Simulation summary

r2SCAN-D4//ωB97X-D3(BJ) predicts that the gas-phase ion-pair formation e⁻ + Ru(CO)3(py) → Ru(CO)3⁻ + pyridine⁺ + e⁻ (py: pyridine) (remark: not checked against measurements) has a thermochemical threshold Eth(0 K) of 8.53 eV.
r2SCAN-D4//ωB97X-D3(BJ) gives the gas-phase H-atom attack on Ni(dmap)2 that leaves Ni(CH3N(CH3)CHCH(CH3)O)(dmap) and releases H2 (dmap: 1-dimethylamino-2-propoxide) (remark: the same calculation in ωB97M-V missed its lab check on activation energies; spin-contaminated) a ΔH‡ (298 K, doublet path, vs. separated reactants) of -6.3 kJ/mol.
ωB97M-V//r2SCAN+rVV10 predicts that the reaction GaCl* + F* + SiCl4(g) → GaCl2* + SiFCl3(g) at the added Ga atom (originally bonded to 6 F) on GaF3(01-12) with one added GaF3 unit (2.01 nm² cell) (remark: not checked against measurements) has a reaction energy ΔE for taking up the ligand of -0.68 eV.
PBEsol ΔSCF on r2SCAN+rVV10 geometries gives a surface O atom (bonded to Si, and to In of the adsorbate; 0.3 Å below the adsorbate-free surface's top heavy atom) beside the adsorbed product of the step O-InMe2* + O3 → O-InMe(OOOMe)* (earlier: InMe3 binds at O-H and loses Me as CH4) on α-cristobalite SiO2(101) surface with 4.9 single silanol groups per nm² (coverage 0.61 per nm²) (remark: its lab check passed, but had no case like this; the product may have lower forms) an O 1s core-level binding energy (CLBE, from the surface's pre-adsorption vacuum level, aligned to one measured peak) of 536.33 eV and a XPS chemical shift of O 1s from the substrate component of -1.61 eV.
r2SCAN+rVV10 predicts that wurtzite AlN doped with 4.17% Dy on the cation sites (stress-free, one quasi-random Al46Dy2N48 cell) (remark: not checked against measurements) has a unit-cell edge length a of 3.133 angstrom and a lattice constant c of 5.005 angstrom.
PBEsol predicts that the Σ19 (532)[-111] symmetric tilt grain boundary in rock-salt MgO (remark: from thin grains and few k-points, so it can be tenths of an eV off) has a highest filled level measured from the bulk valence band maximum of 0.34 eV and a lowest unoccupied level relative to the bulk conduction band minimum of -1.17 eV.
LDA gives Ti-site-substituted TiO2 of α-PbO2 type containing 3 Te per 8-formula-unit cell (one quasi-random cell, stress-free) (remark: the same calculation in r2SCAN+rVV10 missed its lab check; the α-PbO2-type cell is partly reconstructed; these methods wrongly put other TiO2 phases below rutile; the α-PbO2-type cell's phonons weren't tested) a total energy with respect to the rutile phase of -17.1 meV per formula unit.
DD-PBE0 on HSE06 geometries predicts that an oxygen vacancy paired with carbon replacing oxygen (V_O–C_O) in hafnium zirconate in Pc, no. 7 (polar orthorhombic phase, Hf and Zr in alternate (001) planes, charge +1, spin 1/2, on the O site with 2 Hf and 2 Zr at a mean 2.19 Å and the O site with 2 Hf and 2 Zr at a mean 2.19 Å, about C1 symmetry, nucleus: O with 2 Hf at 2.04 to 2.13 Å and 1 Zr at 2.14 Å, 2.84 Å from the atom with the most spin) (remark: this charge is never the stable one) has an isotropic ¹⁷O hyperfine constant A_iso of -8.48 MHz, a ¹⁷O dipolar hyperfine coupling T (A∥ = a_iso + 2T) of -5.72 MHz, an electric quadrupole interaction constant eQV_zz/h of O-17 of 1.47 MHz and a Voronoi atomic spin population ρ of 0.038 electrons.